DFT results

r2SCAN meta-GGA run on inverse spinel zinc orthostannate (space group P4_122), Ti_Sn defect finished: distance from the Ti atom to its nearest neighbour, O (charge 0) = 1.88 Å, displacement of the Ti atom from the lattice site (charge 0) = 0.09 Å